Computed values

Calculations on ZnFe3S4 [P-43m] with MACE-MPA-0 (machine-learned potential) (remark: not the ground state) yield a longitudinal acoustic velocity (polycrystalline average) of 3.620 km/s, a transverse sound velocity v_t of the polycrystalline aggregate of 1.714 km/s and a Θ_D (elastic) of 218.5 K.

With PET-OMAD-S (machine-learned potential), we obtain for cubic BaSbO₃ [Pm3̄m] (under 2 GPa) a longitudinal acoustic velocity (polycrystalline average) of 5.784 km/s, a transverse sound velocity v_t of the polycrystalline aggregate of 3.294 km/s and a Θ_D (elastic) of 443.6 K.

Calculations on BaSrHgSn [F-43m] with PBEsol yield a longitudinal acoustic velocity (polycrystalline average) of 2.984 km/s, a transverse sound velocity v_t of the polycrystalline aggregate of 1.755 km/s and a Θ_D (elastic) of 179.4 K.

Calculations on cubic yttrium indium nitride Y₃InN [Pm3̄m] (with the lattice vectors of Y₃TiN) with PBEsol yield a longitudinal acoustic velocity (polycrystalline average) of 5.570 km/s, a transverse sound velocity v_t of the polycrystalline aggregate of 3.400 km/s and a Θ_D (elastic) of 402.0 K.

With r2SCAN, we obtain for tetragonal intermetallic FeCo₂Al₃ [I4/mmm] (I4/mmm ordering, 67% unlike pairs) a longitudinal acoustic velocity (polycrystalline average) of 7.917 km/s, a transverse sound velocity v_t of the polycrystalline aggregate of 4.805 km/s and a Θ_D (elastic) of 704.2 K.

With MACE-MPA-0 (machine-learned potential), we obtain for cubic intermetallic HfFeRhTl [F4̄3m] a longitudinal acoustic velocity (polycrystalline average) of 4.091 km/s, a transverse sound velocity v_t of the polycrystalline aggregate of 2.102 km/s and a Θ_D (elastic) of 274.4 K.

Calculations on cubic manganese silicide Mn₃Si [Pm3̄n] with MACE-MPA-0 (machine-learned potential) yield a longitudinal acoustic velocity (polycrystalline average) of 6.429 km/s, a transverse sound velocity v_t of the polycrystalline aggregate of 3.811 km/s and a Θ_D (elastic) of 563.0 K.

With PBEsol, we obtain for tetragonal intermetallic VRuCoAl [P4mm] (with the lattice vectors of VRuCoGa) a longitudinal acoustic velocity (polycrystalline average) of 6.766 km/s, a transverse sound velocity v_t of the polycrystalline aggregate of 3.683 km/s and a Θ_D (elastic) of 528.2 K.

Calculations on cubic thallium ytterbium bromide TlYbBr₃ [Pm3̄m] with r2SCAN (remark: doubtful: two programs disagree under PBEsol) yield a longitudinal acoustic velocity (polycrystalline average) of 2.743 km/s, a transverse sound velocity v_t of the polycrystalline aggregate of 1.473 km/s and a Θ_D (elastic) of 150.3 K.

Calculations on cubic intermetallic Co₇Al [Fm3̄m] with PET-OMat-S (machine-learned potential) yield a longitudinal acoustic velocity (polycrystalline average) of 5.518 km/s, a transverse sound velocity v_t of the polycrystalline aggregate of 3.033 km/s and a Θ_D (elastic) of 451.7 K.

Calculations on cubic intermetallic WMn₂ [Fd3̄m] with MACE-MPA-0 (machine-learned potential) yield a longitudinal acoustic velocity (polycrystalline average) of 4.870 km/s, a transverse sound velocity v_t of the polycrystalline aggregate of 2.465 km/s and a Θ_D (elastic) of 353.6 K.

Calculations on Pb2CoWO6 [Fm-3m] with PET-OMat-S (machine-learned potential) yield a longitudinal acoustic velocity (polycrystalline average) of 4.624 km/s, a transverse sound velocity v_t of the polycrystalline aggregate of 2.248 km/s and a Θ_D (elastic) of 318.1 K.

With PBEsol, we obtain for hexagonal RuTi₆TeSe [P6̄2m] a longitudinal acoustic velocity (polycrystalline average) of 5.819 km/s, a transverse sound velocity v_t of the polycrystalline aggregate of 3.098 km/s and a Θ_D (elastic) of 404.8 K.

With PBEsol, we obtain for RbMnBiCl6 [P312] a longitudinal acoustic velocity (polycrystalline average) of 2.622 km/s, a transverse sound velocity v_t of the polycrystalline aggregate of 1.319 km/s and a Θ_D (elastic) of 139.1 K.

Calculations on trigonal yttrium copper sulfide YCuS₂ [P3m1] with PBEsol yield a longitudinal acoustic velocity (polycrystalline average) of 5.436 km/s, a transverse sound velocity v_t of the polycrystalline aggregate of 2.867 km/s and a Θ_D (elastic) of 354.6 K.

With PET-OMat-S (machine-learned potential), we obtain for cubic intermetallic Cr₄RhPt [F4̄3m] a longitudinal acoustic velocity (polycrystalline average) of 5.705 km/s, a transverse sound velocity v_t of the polycrystalline aggregate of 3.008 km/s and a Θ_D (elastic) of 430.7 K.